Simulation summary

| Compound | Symmetry | Case | Functional | Remark | Conduction-band effective mass [m₀] |
|---|---|---|---|---|---|
| Ag₆SbPSe₆ | R3 | - | PBEsol+D3(BJ) | - | 0.37 |
| CdPb4Se5 | I4/mmm | - | rSCAN | - | 0.21 |
| AuAlTe2 | I-42d | - | r2SCAN meta-GGA | - | 0.08 |
| Sc₂In₂P₃F₃ | C2 | +3% uniaxial strain along [010], other dimensions held | r2SCAN meta-GGA | - | 0.31 |
| CsAgS₃ | C2/c | - | DFT (PBEsol) | - | 0.42 |
| In₂AlN₃ | P3m1 | - | DFT (PBEsol) | - | 0.07 |
| Cs₄Ca₄AsPSb₂ | Ama2 | - | DFT (PBEsol) | - | 0.24 |
| Mg₆SnO₈ | Fm3̄m | -1.5% biaxial strain in the (001) plane | LAK | - | 0.36 |
| ScGaN₂ | Cm | - | DFT-LDA | doubtful | 0.27 |
| Li₂MgSnS₄ | I4̄ | - | HSE06 hybrid DFT | - | 0.41 |
| n-butane (C₄H₁₀) | - | -3.6% biaxial strain in the (001) plane, other dimensions held | rVV10 | doubtful: two programs disagree under rVV10 | 1.97 |
| GaLuO₃ | R3m | - | rev-vdW-DF2 | - | 0.24 |
| Zn₄ScAlO₇ | P6₃/mmc | - | DFT (PBEsol) | - | 0.28 |
| SrZrWO₆ | P312 | - | DFT (PBEsol) | - | 2.23 |
| C5H6N2O5 | P-1 | at 1 GPa | r²SCAN+D3(BJ) | - | 4.38 |
| Mo2VReS8 | Imm2 | -1.2% biaxial strain in the (010) plane | optB88-vdW | doubtful | 0.68 |